DFT results

WMnCoGa (I4/mmm) | PBEsol | formation energy -0.11 eV per atom
Fe4Al3 (I4/mmm), +3% uniaxial strain along [001] | MEAM (force field) | volume 12.7 Å³ per atom